Calculated properties

Task: estimate the r²SCAN result for an O atom (bonded to 2 In; to 3 In without the defect; 2.92 Å from the defect) at an O vacancy (charge 0; the missing O was bonded to 1 In, 1 Ga and 1 Zn; nearest metals Ga at 1.5 Å, Zn at 1.8 Å, In at 1.8 Å, In at 3.4 Å and Zn at 3.4 Å) in amorphous InGaZnO4 cooled from the melt at 3 K/ps (remark: not checked against measurements; a learned potential made the glass; with the core hole its sign may differ).
Answer: O 1s binding energy shift without final-state effects, relative to the O average in the defect-free film -0.86 eV and defect-induced initial-state shift in the O 1s binding energy of the same atom -0.15 eV